* SnSbTe (P-3m1): r²SCAN formation energy ΔE<sub>cp</sub> relative to the most competing phases 3 meV per atom, D(E<sub>F</sub>) 0.02 per eV per atom